Compound  Symmetry  Case  Method  Remark  Result
Cr<sub>2</sub>CO(11-20) surface  P-6m2, No. 187  8.2-Å-thick slab  AM05  doubtful  near-Fermi-level density of states (DOS, window half-width ≈ 0.2 eV) 0.803 states/eV per atom
hexagonal close-packed Sr  -  -  DFT (r2SCAN)  -  near-Fermi-level density of states (DOS, window half-width ≈ 0.2 eV) 1.343 states/eV per atom; mean Fermi speed 3.190 10⁵ m/s
LiBr  I4/mmm, No. 139  neutral Li on the Br site (Li<sub>Br</sub>), 32-atom supercell at +2% equibiaxial strain parallel to (001), Br-rich growth conditions  DFT-PBE  -  defect formation energy 7.8 eV
Mo3InSe3  P63/m  Sb substituting for Mo, 1 in 12  AM05  doubtful: it includes the strain energy of another functional's geometry  ΔE<sub>sub</sub> 2.7 eV
Hf<sub>2</sub>TiN<sub>3</sub>  I4/mmm, No. 139  -  DFT-PBE  -  volume 11 A^3/atom
In<sub>4</sub>BrClI<sub>2</sub>  Cm, No. 8  -  LAK  -  calculated bandgap energy 1.4 eV
CrSiTe<sub>3</sub>  R-3, No. 148  -  rev-vdW-DF2  -  volume 27 A^3/atom
ordered Ta<sub>0.5</sub>Nb<sub>0.5</sub>P<sub>2</sub>(010) surface  Cm, No. 8  6.5-Å-thick slab  revTPSS  doubtful: it includes the strain energy of another functional's geometry  surface energy 2.1 J m-2